First-principles data

## Ge2SiN4 (space group Imma), neutral Ge-on-Si antisite, 28-atom cell, from the pure elements
PET-OMat-S (machine-learned potential) results
formation energy: 2.53 eV

## STaTe (space group I-4m2), Ta(i)^{0} defect, vs. pure elements, 24 atoms/cell
DFT-LDA results
remark: doubtful: it includes the strain energy of another functional's geometry
formation energy: -0.76 eV